Computed values

Pd₃Ru₂NiSi₃ in Pm, #6 by PBEsol → mean distance from the Ru site to its first shell of neighbours 2.663 Å